- the gas-phase reaction Mo(NEtMe)6 + H2O → Mo(NEtMe)5(OH) + HNEtMe: transition-state theory on ωB97M-V//PBE0-D3(BJ) (remark: not checked against measurements; the barrier from the reactants' complex may be much higher) log10(k′/s⁻¹), with k′ the pseudo-first-order rate constant at 100 Pa co-reactant and 200 °C -20.6, log10(k′/s⁻¹), with k′ the pseudo-first-order rate constant at 100 Pa co-reactant and 300 °C -16.8, log10(k′/s⁻¹), with k′ the pseudo-first-order rate constant at 100 Pa co-reactant and 400 °C -14.2